CuGaAl4O8 [F-43m], neutral point defect V_O (next to 3 Al and 1 Ga), relative to the pure elements, supercell of 28 atoms / MACE-MPA-0 (machine-learned potential) / formation energy 5.95 eV
LiBiBa6N2 [P-6m2] / DFT-PBEsol / formation energy -0.56 eV/atom
PtCu2Al2 [C2/m] / DFT-PBE / elastic Debye temperature 299.4 K
Li5ScN2Te [P4/mmm], neutral point defect V_Li (10-fold site), 36 atoms per supercell / DFT (LDA) / mean outward shift of the defect site's first shell of neighbours 0.105 Å / largest shift of a host atom 0.105 Å
ordered Ge0.5Si0.5O2 [Cmmm] / PBE+D3(BJ) (remark: doubtful: it includes the strain energy of another functional's geometry) / formation energy -2.15 eV/atom
ordered Al0.5Ga0.5P [P3m1], (11-20) facet, film thickness 5.8 Å / DFT-PBE / surface energy 0.78 J/m2
zinc-blende cuprous chloride, (110) facet, film thickness 5.6 Å / DFT-PBEsol / electron affinity 3.92 eV
fcc lanthanum [Fm-3m], neutral point defect V_La, relative to the pure elements, supercell of 36 atoms / MACE-MPA-0 (machine-learned potential) / formation energy 1.38 eV
In3GaPSb3 [Amm2], neutral point defect V_Ga, relative to the pure elements, supercell of 32 atoms / PET-OMAD-S (machine-learned potential) / formation energy 1.82 eV
K2Au3 [Immm], (100) surface, 9.7 Å film / DFT-PBEsol / mean distance to the nearest neighbour 2.932 Å / distance between the film's outermost nuclei 7.860 Å / shortest distance between two atoms 2.645 Å
In2AlAsSb2 [P3m1], (11-20) surface, 9.0 Å film / HSE03 / calculated smallest direct gap 1.285 eV
delta-tungsten mononitride [P-6m2], (11-20) facet, film thickness 4.3 Å / DFT-PBEsol / work function 4.48 eV [lab value: WN (phase not stated): work function = 5 eV]
ordered MgS0.5Te0.5 [Cm], (010) facet, film thickness 10.8 Å / DFT-PBE / mean distance to the nearest neighbour 2.516 Å / distance between the film's outermost nuclei 9.476 Å / shortest distance between two atoms 2.368 Å
Sn3Si4 [R3m] / vdW-DF-cx (remark: doubtful: it includes the strain energy of another functional's geometry) / formation energy 0.20 eV/atom
Cd3SSe2 [P-3m1], neutral point defect Se_S, 24 atoms per supercell / DFT-PBEsol / density of states within about 0.4 eV of the Fermi level 0.159 states/eV per atom
InGa5Te6 [Cm], 2D form, 2 monolayers / PBE0@PBE / calculated smallest direct gap 2.487 eV
Ta2Si [I4/mcm], Hf substituting for Ta, 6.25% Hf / DFT-PBEsol / density of states within about 0.4 eV of the Fermi level 0.586 states/eV per atom
GaAlO3 [R-3], (11-20) facet, film thickness 4.9 Å / DFT-PBE / surface energy 1.48 J/m2
ordered Hf0.5Ti0.5O2 [P2_12_12], neutral point defect V_Hf, relative to the pure elements, supercell of 24 atoms / MACE-MPA-0 (machine-learned potential) / formation energy 16.09 eV
TiGeO4 [Cmmm], (100) facet, film thickness 9.6 Å / RPBE / electron affinity 6.15 eV
ordered In0.5Ga0.5Sb [P3m1] / PBEsol+D3 / lowest optical phonon at the zone centre (negative if imaginary) 28.75 cm⁻¹
copper thiochromite [I4_1/amd], point defect Li_Cu, 1/4 substitution / DFT-PBE / lattice constant a 6.985 Å / lattice constant c 9.883 Å / mean distance from the doped site to its 4 nearest neighbours 2.331 Å / change in volume per atom 0.961 %
ordered TiS1.5Se0.5 [Cm] / DFT (r2SCAN) (remark: doubtful: it includes the strain energy of another functional's geometry) / formation energy -1.27 eV/atom
beta-Si3N4 [P63/m], S substituting for N (site 2 of 2), 1 in 16 / SevenNet-l3i5+D3(BJ) (machine-learned potential) / substitution energy 3.52 eV